AlPd₄Y₅ in P4/mmm by DFT (r2SCAN) -> E_f -0.80 eV atom⁻¹
Au₈Ge₂Bi in C2/m by DFT (r2SCAN) -> ħω_p (intraband, unscreened) 4.84 eV, minimum Drude plasma frequency over polarization directions 4.12 eV, energy of the lowest-lying plasmon 10.58 eV, localized surface plasmon resonance quality factor −ε1/ε2 at 633 nm 0.72, opaque-surface solar absorptance α_sol 29 %, daylight transmittance of a 10 nm film 22 %
ErAgS2 in I41md by r2SCAN shifted to the HSE06 gap (remark: 4f levels left out) -> theoretical onset energy in excess of the band gap Eg 1.36 eV, direct absorption edge (α = 10 μm⁻¹) 3.65 eV, optical absorption coefficient for vertical transitions at a wavelength of 589 nm 0.00 per μm, ideal solar cell efficiency for a 0.5 μm thick absorber with direct absorption only 1.3 %
Ac₂PH₂I in P3̄m1 by DFT (r2SCAN) -> E_f -1.34 eV atom⁻¹
ScCl3·6H2O in P21/c by hybrid DFT (HSE06) -> theoretical band-gap energy 6.21 eV
Zn₂PtY₂ in C2/m by DFT (r2SCAN) -> reflectivity for light of wavelength 450 nm 44 %, reflectivity for light of wavelength 550 nm 56 %, reflectivity for light of wavelength 633 nm 59 %, reflectivity for light of wavelength 650 nm 60 %
LaPtCuSn2 in I-4m2 by DFT (r2SCAN) -> lanthanum 5d occupation number per atom 2.1, La 5d-band center vs. EF (occupied states) -2.15 eV, lanthanum 4f occupation number per atom 0.2, La 4f-band center vs. EF (occupied states) -1.70 eV, platinum 5d occupation number per atom 9.1, Pt 5d-band center vs. EF (occupied states) -3.37 eV
CoMgSr₃O₆ in C2/c by r2SCAN+U -> CBM effective mass 6.90 m_0
ScSb₃Te₆ in R3̄m by r2SCAN+rVV10 shifted to the HSE06 gap -> static refractive index n(0) 4.64, high-frequency dielectric constant 21.5, refractive index at a wavelength of 589 nm 5.59, zero-frequency electronic birefringence Δn(0) 0.444, optical anisotropy Δn (589 nm) 0.099, direct absorption edge (α = 1 μm⁻¹) 1.30 eV
AlAu₂Mg₃ in Immm by DFT (r2SCAN) -> modulus of elasticity in shear 29.2 GPa, elastic modulus 77.4 GPa, Poisson's ratio 0.33, density ρ 7.15 g/cc, K 73.1 GPa, AU 1.0
layered perovskite lanthanum dititanate in P2₁ by DFT (r2SCAN) -> second-order elastic constant C46 1.0 GPa
SnZn₅Ca₆ in Immm by DFT (r2SCAN) -> ħω_p 4.58 eV, rms electron group velocity at EF 6.19 ×10⁵ m/s, ρ0λ product 15.6 ×10⁻¹⁶ Ω m², ωp,min 3.66 eV, maximum plasma energy ħω_p 5.13 eV, product of resistivity and electron mean free path along the most favourable axis 13.2 ×10⁻¹⁶ Ω m²
Ba4Pt3Cu in Pmm2 by DFT (r2SCAN) -> ρλ along the worst axis 47.3 ×10⁻¹⁶ Ω m²
ordered RbNaTe₀.₅Se₀.₅ in P4mm by r2SCAN+rVV10 shifted to the HSE06 gap -> direct absorption edge (α = 1 μm⁻¹) 2.86 eV, theoretical onset energy in excess of the band gap Eg 0.08 eV, direct absorption edge (α = 10 μm⁻¹) 3.94 eV, optical absorption coefficient for vertical transitions at a wavelength of 589 nm 0.00 per μm, ideal solar cell efficiency for a 0.5 μm thick absorber with direct absorption only 5.9 %
EuSrSi₂N₄ in I4̄ by DFT (r2SCAN) -> electron mass m* in the basal (ab) plane 2.1 m_0, electron effective mass along [001] 1.2 m_0
Bi₃Mg₂Sr₂ in C2/m by r2SCAN+rVV10 shifted to the HSE06 gap -> refractive index n for 589 nm light polarised at 60° to the c axis 3.68, refractive index nb at 589 nm 3.84, 589 nm refractive index along an indicatrix axis inclined at 25° to a 3.98